Compound; Case; Method; Remark; Energy with the rutile-structured bulk (P42/mnm) taken as zero [meV per cation]; Bulk energy difference ΔE (parent crystal minus P42/mnm rutile) [meV per cation]
free-standing slab model of the anatase (I41/amd) TiO2 (110) surface containing 4 cation layers; clean surface; one-shot HSE06 on r²SCAN+rVV10 orbitals and geometries; "not checked against measurements; these methods wrongly put other TiO2 phases below rutile"; 740.6; -90.5